Li$_{4}$BaYb$_{2}$As$_{4}$ [Immm]
functional: DFT (r2SCAN)
ytterbium site moment: 0.22 Bohr magnetons

Sc2Ru3Zn [R-3m]
functional: DFT (r2SCAN)
scandium site moment: -0.20 Bohr magnetons
ruthenium site moment: 0.74 Bohr magnetons

KCr$_{2}$ThO$_{8}$ [C2]
functional: r²SCAN+U
chromium site moment: 0.42 Bohr magnetons

Co$_{2}$Rh$_{2}$Pt [C2/m]
functional: DFT (r2SCAN)
cobalt site moment: 2.22 Bohr magnetons
rhodium site moment: 0.81 Bohr magnetons
platinum site moment: 0.36 Bohr magnetons

K$_{2}$EuIO$_{6}$ [Fm$\bar{3}$m]
functional: DFT (r2SCAN)
europium site moment: 5.93 Bohr magnetons

TlPuSn$_{2}$I$_{8}$ [P2/m]
functional: r²SCAN+U
plutonium site moment: 4.94 Bohr magnetons

Rh3PdPt4 [I4/mmm]
functional: DFT (r2SCAN)
palladium site moment: 0.31 Bohr magnetons
platinum site moment: 0.36 Bohr magnetons

Co3RhIr2 [P21/m]
functional: DFT (r2SCAN)
rhodium site moment: 0.67 Bohr magnetons